Formula; System; Theory; Remark; IS energy referenced to the separated reactants, neutral dangling bond and gas-phase H2 [eV]; Energy at the top of the minimum-energy path relative to the unreacted neutral dangling bond and isolated H2 [eV]; Formation energy of the final state from the neutral dangling bond and gas-phase H2 [eV]; Reaction energy ΔEr with non-interacting reactants and non-interacting products [eV]
an N dangling bond (backed by two Si) near the interface of Si3N4 on GaN(1-100); 3.1 Å into the amorphous Si3N4 from interface 1, total charge 0, reaction: N• + H2 → N-H + H; LC-ωPBE; "one path at one site in one model; not checked against measurements"; 0.78; 1.06; 0.10; -0.13